First-principles data

[PET-MAD-S 1.6+D3(BJ) (machine-learned potential)] α-BrHfN: highest zone-center phonon frequency of the computed cell = 749.6 cm-1
[HSE06+D3(BJ)] S2SnTe2Zr (Cm) (remark: without LO-TO splitting): highest Γ-point phonon frequency = 331 cm-1
[PBEsol] Pt6TaV (Cmmm) (remark: without LO-TO splitting): highest Γ-point phonon frequency = 194 cm-1
[HISS+SOC] Co3RhRu2Ta2 (C2/m): electronic DOS in a window of about ±0.2 eV centered on the Fermi energy = 0.447 states/eV per atom
[r²SCAN+D4+SOC] As2Ga4InP3 (R3m), at 1.5 GPa: theoretical band-gap energy = 1.21 eV
[r²SCAN+SOC] Au3BiS4 (I-42m): volume = 24.2 Å^3/atom
[LDA] AgBTe2 (I-42d): highest zone-center phonon frequency of the computed cell = 526.2 cm-1
[HSEsol] FePd5V2 (I4/mmm) (remark: doubtful: the run may have ended in a false, metastable or unconverged electronic or spin state): net magnetic moment μ = 0.52 μ_B/atom
[HSE06] zinc-blende CdSe (F-43m), +2% biaxial strain in the (110) plane: theoretical min. direct gap = 1.333 eV, total energy per atom referenced to zero strain = 5.507 meV/atom, average of the two in-plane principal stresses (tension taken as positive) = 1.599 GPa; vs experimental value: unstrained CdSe (sphalerite, F-43m): band gap 1.7 eV (300 K, direct)
[r2SCAN] Al4GaPSb4 (R3m): min. optical phonon freq. at Γ (imag. as negative) = 39.21 cm-1
[r2SCAN] InNiCu2Sn8 (I4/mmm) (remark: without LO-TO splitting): highest Γ-point phonon frequency = 156 cm-1
[HSE06] TiNbSi (P4/nmm): electronic DOS in a window of about ±0.2 eV centered on the Fermi energy = 0.398 states/eV per atom
[r²SCAN-L] CdHgS5Zn3 (R3m) (remark: doubtful: it includes the strain energy of another functional's geometry): formation energy per atom = -0.72 eV per atom
[HSE06] RhTa5 (P4/mmm), -2% biaxial strain in the (001) plane (remark: doubtful): total energy per atom referenced to zero strain = 12.93 meV/atom
[r2SCAN] Ag2CdTiSe2Te2 (Fmm2): min. optical phonon freq. at Γ (imag. as negative) = 29.31 cm-1
[HSE06] CsLiCu2Br4 (I222), +1% uniaxial strain along [100], other dimensions held: theoretical min. direct gap = 4.274 eV
[r2SCAN] Al5As2BiP2 (R3m), -1% biaxial strain in the (0001) plane (remark: without LO-TO splitting): highest Γ-point phonon frequency = 443 cm-1
[MN12-SX] Rb3S2Se2Ta (Fmm2): theoretical band-gap energy = 3.05 eV
[MACE-MPA-0 (machine-learned potential)] Cs2Li4PSb (Pmm2): G_H = 10.58 GPa, polycrystalline Young's modulus (Hill) = 26.98 GPa, Voigt-Reuss-Hill Poisson ratio ν_VRH = 0.275, speed of sound (longitudinal, polycrystalline) = 3.272 km s⁻¹, polycrystalline transverse sound velocity = 1.823 km s⁻¹, θ_D from the mean sound velocity = 196.5 K
[PBEsol] MoN2Ta (Pmn21): bulk elastic modulus = 259 GPa
[MEAM (force field)] Co3Fe2Mn (P4/mmm), -1.2% biaxial strain in the (110) plane: min. optical phonon freq. at Γ (imag. as negative) = 144.0 cm-1
[PBEsol] InAlPAs (R3m): min. optical phonon freq. at Γ (imag. as negative) = 59.79 cm-1, average κ_L at 300 K = 32.00 W m⁻¹ K⁻¹, 300 K lattice thermal conductivity (LTC) transverse to the c axis = 34.52 W m⁻¹ K⁻¹, phonon thermal conductivity along the c-axis at 300 K = 26.98 W m⁻¹ K⁻¹, average lattice thermal conductivity of the isotopically pure crystal at 300 K = 32.10 W m⁻¹ K⁻¹
[PBEsol] HOScSe (P21/m): static dielectric constant ε_0 = 17.4
[r2SCAN] CdN4Sc2Si (I-42m), at 10 GPa: volume = 12.4 Å^3/atom
[HSE06] Nb2TaTi (F-43m): theoretical band-gap energy = 0.00 eV
[r²SCAN+D3(BJ)] HgSTe4Zn4 (R3m), -0.5% uniaxial strain along [1-100]: total energy per atom referenced to zero strain = 0.123 meV/atom, uniaxial stress (tension positive) = -0.290 GPa
[PBEsol+U] Ag3LiS3SeTi (R3m): electron band mass = 0.88 m₀
[PET-MAD-S 1.6 (machine-learned potential)] NbSe4Y (C2/c), +1% biaxial strain in the (010) plane: total energy per atom referenced to zero strain = 1.836 meV/atom, average of the two in-plane principal stresses (tension taken as positive) = 1.189 GPa
[r²SCAN+D3(BJ)] GeTe2 (P21/c) (remark: without LO-TO splitting): highest Γ-point phonon frequency = 244 cm-1
[rSCAN] ScInAl2N4 (P-4m2): electron band mass = 0.29 m₀
[HSE06] CrNaS4Ti (Cm), at 2.5 GPa: maximum distance from Cr to its first-shell neighbors = 2.411 Å, (V − V_0)/V_0 = -5.343 %
[HSE12s] Pb3In2O5Se (P4/mmm): min. optical phonon freq. at Γ (imag. as negative) = -157.8 cm-1